DFT results

Fe$_2$Co$_2$Ni$_3$Au$_5$ intermetallic [Cm]; BEEF-vdW (remark: doubtful: it includes the strain energy of another functional's geometry); E$_{form}$: 0.19 eV atom⁻¹